First-principles data

monoclinic ordered W₀.₁₂₅Mo₀.₈₇₅ in P2/m, monoclinic by DFT-PBE (remark: doubtful: it includes the strain energy of another functional's geometry) -> enthalpy of formation 0.03 eV atom⁻¹